Calculated properties

When thermal ALD of HfSi on Si-terminated HfSi(210) (axes b < c < a) from Hf(CH3O)(MeCp)2(CH3), then SiCl4, then H2 (doses: 10 Pa for 2 s then 100 Pa for 10 s then 100 Pa for 10 s, with 5 s purges) is calculated with a mean-field microkinetic model on optB88-vdW//rev-vdW-DF2 (worse than guessing on published processes) (remark: this model missed its lab check; the model has no sink for the precursor's carbon, so any that stays limits growth; some by-products' volatility is assumed; no growth of HfSi, with solid HfC favoured; that may be false, as this functional puts deposition too far uphill), the net Hf growth per cycle (200 °C) is 0.00 atoms/nm² and the net Si growth per cycle (200 °C) is 0.0091 atoms/nm².